RPBE ΔSCF on r2SCAN+rVV10 geometries predicts that a surface Pt atom (bonded to 9 Pt, and to C of the adsorbate; 0.2 Å above the adsorbate-free surface's top heavy atom; one of 2 alike) beside intact adsorbed C2H4 on clean (111) surface of platinum (0.94 nm⁻² coverage) has a BE(Pt 4f7/2) relative to the Fermi edge with single-line experimental calibration of 71.35 eV and a Pt 4f7/2 core-level shift with respect to the substrate line of 0.29 eV. HSE06 ΔSCF on r2SCAN+rVV10 geometries predicts that a Pt atom (bonded to 4 C, and to As of the surface) of intact adsorbed Pt(MeCp)Me3 on clean GaAs(110) slab (0.74 nm⁻² coverage) (remark: its lab check passed, but had no case like this; partly dissociated, with a bond stretched by over 18%; its calibration, in a metal, may not carry over; less sure for a transition metal in a compound) has a Pt 4f7/2 core ionization energy (relative to the vacuum level of the surface with no adsorbate, calibrated using one experimental peak) of 78.32 eV. RPBE ΔSCF on r2SCAN+rVV10 geometries predicts that a Pt atom (bonded to 7 C) of intact adsorbed Pt(MeCp)Me3 on clean (0001) surface of cobalt (1.19 nm⁻² coverage) (remark: its lab check passed, but had no case like this; its calibration, in a metal, may not carry over; at best metastable, as a reacted form is lower; a charge-transfer final state, so the main line may lie higher; less sure for a transition metal in a compound) has a BE(Pt 4f7/2) relative to the Fermi edge with single-line experimental calibration of 73.22 eV.